Calculated properties

| formula | system | functional | remark | product-complex free energy at 25 °C, referenced to the free reactants [kJ/mol] |
|---|---|---|---|---|
| the aqueous cleavage of the Si-N bond of Si(OH)3-NHSiH3 (a cluster model of silicon nitride) by HF2⁻ | 4 further explicit waters, etchant at 1 mol/L, associative path | LC-ωPBE-D3(BJ)/SMD//B3LYP-D4 | this method missed its lab check | -30.2 |
| F⁻-induced scission of the Zr–O bond of Zr(OH)₃-OSi(OH)₃ (a model cluster for Zr silicate) in water | 3 extra explicit H2O, [etchant] = 1 M, incoming ligand coordinates to the metal first | ωB97M-V/SMD//B3LYP-D4 | this method missed its lab check; includes the metal's uptake of water; the metal may hold too few waters; forms with a further bridge, which can be much lower, were left out | -40.3 |
| aqueous cleavage of the Si-Si bond of Si(NH2)3-SiH3 (a cluster model of silicon-rich nitride) by water | associative route in pure H₂O, 3 explicit waters in addition to the reactants | LC-ωPBE-D3(BJ)/SMD//B3LYP-D4 | this method missed its lab check | -120.1 |
| aqueous Si-Si bond cleavage of SiH(OH)-Si by F⁻ plus NH₄⁺, ten-atom silicon cage capped with H, edge site, as on the (100) face (cluster model) | explicit solvation by 3 extra waters, 1 molar etchant in preassociated form, associative channel | ωB97M-V/SMD//B3LYP-D4 | this method missed its lab check | -51.2 |
| the aqueous cleavage of the Nb-O bond of NbO(OH)2-ONbO(OH)2 (a cluster model of Nb2O5) by OH⁻ | 3 further explicit waters, etchant at 1 mol/L, hydrolysis | ωB97M-V/C-PCM//B3LYP-D4 | this method missed its lab check; includes the metal's uptake of water; the metal may hold too few waters; forms with a further bridge, which can be much lower, were left out | -93.7 |
| aqueous cleavage of the Ge-Si bond of Ge(OH)2-Si on an edge of a ten-atom cage cut from silicon and capped with H, as on a (100) face, with Si elsewhere (a cluster model of SiGe) by HF2⁻ | 1 M etchant, 3 more waters treated explicitly, associative channel | LC-ωPBE-D3(BJ)/SMD//B3LYP-D4 | this method missed its lab check | 17.6 |
| the aqueous cleavage of the Si-Si bond of SiH2-SiH2 in the ring SiH2(SiH2)4 (a cluster model of amorphous silicon) by OH⁻ | 3 further explicit waters, etchant at 1 mol/L, associative path | r2SCAN-D4/SMD//B3LYP-D4 | this method missed its lab check | -76.6 |
| reaction of HCl with the zirconium silicate model compound Zr(OSiH₃)₂(OH)-OSiH₃ to break the Zr–O bond under aqueous conditions | 3 extra explicit H2O, [preassociated etchant] = 1 M, via initial coordination of the entering group to the metal | ωB97M-V/SMD//B3LYP-D4 | this method missed its lab check; includes the metal's uptake of water; the metal may hold too few waters; forms with a further bridge, which can be much lower, were left out | -43.8 |
| neutral aqueous hydrolysis of SiF₃–GeH₃ (a cluster mimicking SiGe) at the Si–Ge bond | associative route in pure H₂O, 3 explicit waters in addition to the reactants | PBE0-D3(BJ)/SMD//B3LYP-D4 | this method missed its lab check | -67.3 |